## (010) monoclinic BaS2Sn surface in P2_1/c, #14, slab thickness = 12.1 Å
HSE06@PBE results
calculated smallest direct gap: 2.674 eV
observed: bulk BaS2Sn (monoclinic, P21/c): band gap = 2.4 eV

## (11-20) rhombohedral COTi2 surface in R-3m, #166, slab thickness = 9.0 Å
MACE-MPA-0 (machine-learned potential) results
surface energy: 2.65 J/m2

## triclinic HfO8RuTaTi in P-1, #2
PBEsol results
energy of formation: -2.67 eV/atom

## (100) orthorhombic AlGaN2 surface in Pca2_1, #29, slab thickness = 8.2 Å
PBE results
ionization energy: 5.62 eV

## SrNbRu2Si2 in P4mm, Bi substituting for Si (site 2 of 2), 25% Bi
PW91 results
density of states within about 0.4 eV of the Fermi level: 0.594 states/eV per atom

## Ga5P2As3 in Cm, Cd substituting for Ga (site 1 of 5), 1 in 15
PBEsol results
lattice constant a: 6.854 Å
lattice constant b: 3.958 Å
lattice constant c: 16.28 Å
mean distance from the doped site to its 4 nearest neighbours: 2.531 Å
change in volume per atom: 1.146 %

## trigonal H4Mg3Se5 in P-3m1, #164, neutral Cu at an interstitial site (Cu(i)), supercell size: 36 atoms, reference: pure elements
PBE+D3 results
remark: doubtful: it includes the strain energy of another functional's geometry
defect formation energy: 2.18 eV

## (110) tetragonal Al2NiRu surface in P4/mmm, #123, slab thickness = 12.6 Å
PBEsol results
calculated band gap: 0.00 eV

## S2Se3Si2Sn2Te3, sheet
PBEsol results
energy of formation: -0.21 eV/atom

## InGa4P5 in R3m, (11-20) surface, 3.9 Å film
PBEsol results
surface energy: 0.63 J/m2

## orthorhombic nickel disilicide in Immm, #71, at a (110) biaxial strain of +2%
LDA results
density of states within about 0.4 eV of the Fermi level: 0.299 states/eV per atom

## orthorhombic GaNi2Sb in Pmn2_1, #31
PBE results
density of states within about 0.2 eV of the Fermi level: 0.314 states/eV per atom

## SSe3Sn2, sheet
PBEsol results
remark: doubtful
ionization energy: 6.11 eV

## cubic SrTiO3 in Pm-3m, Nb substituting for Ti, 1 in 8
PBEsol results
remark: doubtful
net spin moment of the cell: 0.022 μB
largest spin moment on one atom: 0.004 μB

## (11-20) rhombohedral AsHg2I surface in R3m, #160, slab thickness = 8.9 Å
LDA results
surface energy: 0.19 J/m2

## MgCoO2 in Pmn21, (100) surface, 9.8 Å film
r2SCAN results
remark: not the ground state
net moment: 0.75 μB/atom

## monoclinic Bi3SbTe6 in Cm, #8, sheet, 2-layer
HSE06 results
electron affinity: 4.34 eV

## Hg4SeTe3 in Fmm2
PBEsol results
lattice constant a: 9.096 Å
lattice constant b: 9.098 Å
lattice constant c: 12.82 Å
density: 7.917 g/cm³
mean distance to the nearest neighbour: 2.733 Å
mean distance from Se to its 4 nearest neighbours: 2.685 Å

## tetragonal Co8FeS2Se6 in I4/mmm, #139
PET-OMat-S (machine-learned potential) results
bulk modulus: 108 GPa

## (001) cubic PtSiSr surface in P2_13, #198, slab thickness = 13.1 Å
AM05 results
density of states within about 0.2 eV of the Fermi level: 0.434 states/eV per atom

## Mg2AlIn in P2/m, neutral Al interstitial, 32-atom cell, from the pure elements
r2SCAN results
remark: doubtful
defect formation energy: 0.99 eV

## (11-20) rhombohedral C2HfSi surface in R3m, #160, slab thickness = 4.9 Å
PBEsol results
electron affinity: 3.69 eV

## orthorhombic AgS3Ta in Cmcm, #63, neutral vacant S site (Va(S)) (10-fold site), calculated in a cell of 30 atoms
PBE results
density of states within about 0.4 eV of the Fermi level: 0.236 states/eV per atom

## SnSiO4 in P21212
SevenNet-0 (machine-learned potential) results
volume: 10.0 Å³/atom

## (11-20) wurtzite magnesium selenide surface, slab thickness = 8.4 Å
PBEsol+D3 results
calculated smallest direct gap: 2.854 eV
observed: bulk MgSe (zincblende, F-43m): band gap = 4.0 eV

## SrPbTi2O6 in I-42m
r2SCAN results
volume: 12.1 Å³/atom

## (100) orthorhombic NbW2 surface in Fmmm, #69, slab thickness = 6.4 Å
PBEsol results
density of states within about 0.2 eV of the Fermi level: 1.221 states/eV per atom

## hexagonal CCaFKO3 in P-6m2, #187, neutral Ca interstitial (Ca(i)), calculated in a cell of 28 atoms
PBE results
largest shift of a host atom: 2.821 Å

## hexagonal AsBr2KSn2 in P-6m2, #187
PBEsol results
shear modulus (Hill average): 13.37 GPa
Young's modulus (Hill average): 35.23 GPa
elastic constant C11: 42.40 GPa
elastic constant C12: 25.08 GPa
elastic constant C13: 23.82 GPa
elastic constant C33: 62.06 GPa

## (010) orthorhombic titanium orthosilicate surface in Cmmm, #65, slab thickness = 9.5 Å
PBE results
surface energy: 1.07 J/m2

## ZrMoWN3 in Cmc21
r2SCAN results
energy of formation: -0.81 eV/atom

## PtPdGeSi in Pmc21, (010) surface, 12.3 Å film
vdW-DF-cx results
remark: doubtful: it includes the strain energy of another functional's geometry
surface energy: 2.10 J/m2